Calculated properties

formula; space group; functional; mean atomic volume [A^3/atom]
YCrF₆; #148; r2SCAN; 15.1
MgBe₁₀C₄N₂; #166; r²SCANh; 7.0
CaTi₆C₃O₆; #162; r2SCAN; 11.7
Rb3Ca2TaO6; C2/m; r2SCAN; 16.0
CaGeN2; I-42d; HSE06; 13.2
Ba4Sr(O2)5; I4/m; r2SCAN; 16.1
Ba3MgAu5; P-62m; r2SCAN; 29.0
HfTi₄N₅; #87; r2SCAN; 10.0
PbRh₃O₆; #63; r2SCAN; 14.0
Cu₂InAlSeS₃; #1; r²SCAN+rVV10; 20.3
Li₅₉AuNb₁₂O₆₀; #10; r2SCAN; 9.8
Fe₂MnSn; #63; r2SCAN; 14.7
HgCd₂SeS₂; #36; HSE06+D3; 25.7
Li₂ZrO₃; #65; r2SCAN; 10.7
AuInO₂; #194; r2SCAN; 14.8
Ir6In2B3Sb; P-62m; r2SCAN; 15.0